Crystal	Space group	Functional	Refractive index at long wavelengths	Electronic permittivity	Refractive index at 589 nm	Birefringence at long wavelengths	Birefringence at 589 nm	Onset of direct absorption at 1 per μm [eV]
Tl6Br3ClF2	C2/m	r2SCAN+rVV10 shifted to the HSE06 gap	2.24	5.03	2.40	0.088	0.121	2.66